Simulation summary

- Mo₅O₈Sn [P2₁/c, #14]: r²SCAN+U computed least direct gap 0.82 eV
- Bi₃CuNb₁₂O₃₆ [P1, #1]: r2SCAN meta-GGA formation energy -2.54 eV per atom
- B₈Pd₁₅Ru [Cm, #8]: r2SCAN meta-GGA formation energy -0.26 eV per atom
- Ir₃Ni₅ [Cmmm, #65]: r2SCAN meta-GGA density 15.05 g/cm³, energy above competing phases 67 meV/atom, cohesive energy 5.53 eV/atom, states at Fermi level 1.30 per eV per atom
- EuGd2BeO5 [P21/c], (110) surface: r2SCAN meta-GGA surface energy 1.26 J/m²
- Ag₅Au₄Zn₂ (312̄) [C2/m, #12]: r2SCAN meta-GGA surface energy 0.90 J/m²
- Al₂NNb₃ [P4₁32, #213], neutral vacancy on the nitrogen sublattice (V_N): r2SCAN meta-GGA change of the net moment by a vacancy 0.00 μB
- Ni₃Pt₂Sn₄ [P3m1, #156]: a learned potential, on slabs that it relaxed and DFT didn't mean surface energy of the equilibrium shape, from slabs that a learned potential relaxed and DFT didn't 1.557 J/m², share of the equilibrium shape on its main form of face, from slabs that a learned potential relaxed and DFT didn't 18 %, flatness of the equilibrium shape, from slabs that a learned potential relaxed and DFT didn't 1, elongation of the equilibrium shape, from slabs that a learned potential relaxed and DFT didn't 1.12, sphericity of the equilibrium shape, from slabs that a learned potential relaxed and DFT didn't 0.98